| Compound | System | Method | Remark | Result |
|---|---|---|---|---|
| InGaZnO4 (amorphous, low density, 5.24 g/cm³) | O atom (neighbours Ga at 1.85 Å (which has 4 O), In at 2.06 Å (4 O), In at 2.10 Å (4 O); 2.82 Å from the defect) at an O vacancy with one H 3.7 Å away (charge -1; as H on metal; the missing O was bonded to 1 In and 2 Zn; the metals nearest to the vacant site are In at 1.7 Å, Zn at 1.8 Å, Zn at 1.9 Å, Zn at 2.5 Å and Zn at 3.2 Å) | LAK on r²SCAN geometries | such values missed their lab check; a learned potential made the glass; metals trap two of the electrons, and in HSE06 such forms are almost never as stable as charge +1 | oxygen-17 quadrupolar coupling C_Q 3.95 MHz; quadrupolar asymmetry parameter ηQ 0.23 |
| amorphous In-Zn-O with In:Zn = 5:1 | O atom (bonded to 3 In; 2.86 Å from the defect) at interstitial H (charge -1; as a hydroxyl; nearest metals In at 2.6 Å, In at 2.6 Å, In at 2.7 Å, Zn at 2.9 Å and In at 2.9 Å) | DFT (r2SCAN) | such values missed their lab check; a learned potential made the glass; it may ionize in a larger cell; metals trap two of the electrons, and in HSE06 such forms are almost never as stable as charge +1; includes a lasting rearrangement of the glass | oxygen-17 quadrupolar coupling C_Q 4.24 MHz; quadrupolar asymmetry parameter ηQ 0.22 |
| amorphous In-Ga-Zn oxide (In:Ga:Zn = 2:1:2) | O atom (bonded to 3 In and 1 Zn; 3.71 Å from the defect) at an O vacancy holding two H (charge 0; as two H on metals; the missing O was bonded to 3 In and 1 Zn; nearest metals In at 2.0 Å, Zn at 2.1 Å, In at 2.2 Å, In at 2.3 Å and Zn at 3.6 Å) | LAK on r²SCAN geometries | such values missed their lab check; a learned potential made the glass | oxygen-17 quadrupolar coupling C_Q 2.03 MHz |
| amorphous Ga-Zn oxide (Ga:Zn = 1:2) | O atom (bonded to 1 Ga and 2 Zn; 3.54 Å from the defect) at interstitial H (charge -1; as a hydroxyl; nearest metals Ga at 2.4 Å, Ga at 2.6 Å, Zn at 2.6 Å, Zn at 2.8 Å and Zn at 3.0 Å) | HSE06 on r²SCAN geometries | such values missed their lab check; a learned potential made the glass; metals trap two of the electrons, and in HSE06 such forms are almost never as stable as charge +1 | oxygen-17 quadrupolar coupling C_Q 4.68 MHz |